Computed values

Compound, Symmetry, Method, Compression modulus [GPa]
Cd3MgO8Sn2, #6, SevenNet-l3i5 (machine-learned potential), 135